{"formula": "BiLuSrBaO6", "sg": "F-43m, No. 216", "xc": "OFR2", "remark": "doubtful", "harmonic average of the effective mass of holes over crystal directions [m_e]": 0.914}
{"formula": "WRbCs2O3F3", "sg": "R3, No. 146", "xc": "r2SCAN meta-GGA", "remark": "doubtful: the cells may differ in a second way, such as a distortion that only some of them made, so their differences needn't come from the stated change", "direction-averaged optical dielectric constant": 2.566}
{"formula": "LuH2Se2Cl", "sg": "P21/m", "xc": "DFT (PBEsol)", "cell volume per atom [Å³/atom]": 19}
{"formula": "InNa3I6", "sg": "R-3, No. 148", "xc": "r2SCAN meta-GGA", "harmonic average of the effective mass of holes over crystal directions [m_e]": 0.773, "highest Gamma-point phonon wavenumber of the calculated cell [cm⁻¹]": 149.6}
{"formula": "Cu3Ag2Co3", "sg": "P3m1, No. 156", "xc": "r2SCAN meta-GGA", "formation energy per atom [eV atom⁻¹]": 0.2}
{"formula": "Pd5Pt3Si4", "sg": "I-42m", "xc": "vdW-DF-cx", "D(E) averaged from about 0.4 eV below to about 0.4 eV above EF [states/eV per atom]": 0.374}
{"formula": "L13 CuPt3", "xc": "AM05", "D(E) averaged from about 0.2 eV below to about 0.2 eV above EF [states/eV per atom]": 0.815, "average Fermi velocity [10⁵ m/s]": 5.078}
{"formula": "HgCdBeSe3", "sg": "Cm, No. 8", "xc": "DFT (PBEsol)", "calculated min. direct gap [eV]": 0.530}